First-principles data

Within PBEsol on r²SCAN+rVV10 geometries, BaSnO3 crystallized in a perovskite lattice ((001) film at +2% biaxial strain, space group P4/mmm, pseudocubic axes a ≤ b) (remark: not checked against measurements) is found to have a site-averaged aa component of the Ba Born effective charge tensor of 2.75 e, an average Born effective charge of Ba along the b axis of 2.75 e, an average dynamical effective charge of barium in the c direction of 2.77 e, a site-averaged aa component of the Sn Born effective charge tensor of 4.50 e, an average Born effective charge of Sn along the b axis of 4.50 e and an average dynamical effective charge of tin in the c direction of 4.42 e.